DFT results

Crystal, Symmetry, Method, Remark, "Electron mean free path at 295 K, as ρλ over the phonon-limited resistivity, xx, along a [nm]", "λ_yy (ρλ/ρ_ph) at 295 K, along b [nm]", "Electron MFP λ_zz (295 K, ρλ/ρ_phonon) [nm]", Current-weighted electronic mean free path along a (xx) at T = 295 K [nm], Current-weighted mean free path λ_yy at 295 K (along b) [nm], Current-weighted mean free path λ_zz at 295 K [nm]
Ni3Sn4, C2/m, RPBE + Boltzmann transport, the same calculation in r2SCAN missed its lab check, 9.14, 9.73, 9.19, 10.0, 10.7, 9.94